First-principles data

## MgMnF4 (space group C2/c)
r2SCAN meta-GGA results
remark: doubtful
mh* (harmonic average over directions): 5.020 m₀

## ZnGeSbP (space group I2_12_12_1)
HISS results
mh* (harmonic average over directions): 0.176 m₀
formation energy referenced to the I-42d phases of ZnGeP2 and ZnGeSb2: 74.27 meV atom⁻¹